Simulation summary

At the RPBE ΔSCF on r²SCAN+rVV10 geometries level, a surface Cu atom (bonded to 9 Cu, and to Ga and I of the adsorbate; level with the adsorbate-free surface's top heavy atom) beside reacted GaI3 (split into GaI (on Cu) and 2 × I (on Cu)) on clean Cu(111) (adsorbed at a surface density of 1.14 × 10¹⁴ per cm²) (remark: its lab check passed, but had no case like this; other products may be lower) shows a Cu 2p3/2 core-level binding energy relative to EF (calibrated against one experimental peak) of 932.79 eV and a binding energy offset of the copper 2p3/2 photoemission peak from the substrate's own peak of -0.02 eV.